Simulation summary

Task: estimate the DFT-r2SCAN result for CaB2TeO6 in Pna2_1, #33.
Answer: cell volume per atom 12.3 Å³/atom